Computed values

1. Pb2HgF6 (P-62m): r²SCAN+rVV10 net magnetization 0.00 μ_B/atom
2. CsYO2 (R-3m): PBE net magnetization 0.00 μ_B/atom
3. Rb6Mn7F20 (C2/m): r²SCAN+U net magnetization 0.00 μ_B/atom
4. CuS (C2/c): PBE net magnetization 0.00 μ_B/atom